Simulation summary

rSCAN predicts that w-aluminum nitride (-2.25% uniaxial strain along [11-20]) has a ΔE vs. the undeformed cell of 6.148 meV atom⁻¹ and a uniaxial stress (tension positive) of -8.493 GPa. DFT (PBE) gives hexagonal diamond silicon (+3% biaxial strain in the (10-10) plane, other dimensions held) a ΔE vs. the undeformed cell of 24.22 meV atom⁻¹ and a mean in-plane stress (negative in compression) of 5.919 GPa. PET-MAD-S 1.6+D3(BJ) (machine-learned potential) gives cubic magnesium silicide (-2.4% biaxial strain in the (001) plane) a ΔE vs. the undeformed cell of 11.52 meV atom⁻¹ and a mean in-plane stress (negative in compression) of -3.833 GPa. MACE-MPA-0 (machine-learned potential) predicts that zincblende zinc sulphide (+2% biaxial strain in the (001) plane) has a ΔE vs. the undeformed cell of 3.772 meV atom⁻¹ and a mean in-plane stress (negative in compression) of 1.495 GPa. PET-OMAD-S (machine-learned potential) predicts that layered LiRhO2 (space group R-3m) (-2% biaxial strain in the (0001) plane) has a ΔE vs. the undeformed cell of 6.832 meV atom⁻¹ and a mean in-plane stress (negative in compression) of -5.928 GPa. PBE+D3 predicts that BaMg2Sb2 (space group P-3m1) (-1.6% biaxial strain in the (0001) plane) has a ΔE vs. the undeformed cell of 4.363 meV atom⁻¹ and a mean in-plane stress (negative in compression) of -1.385 GPa. DFT-LDA predicts that OsAl2 (space group I4/mmm) (-0.5% biaxial strain in the (110) plane) has a ΔE vs. the undeformed cell of 1.021 meV atom⁻¹ and a mean in-plane stress (negative in compression) of -2.423 GPa. Stillinger-Weber (force field) gives ZnTe (space group F-43m) (+1.5% biaxial strain in the (001) plane) a ΔE vs. the undeformed cell of 2.787 meV atom⁻¹ and a mean in-plane stress (negative in compression) of 1.063 GPa.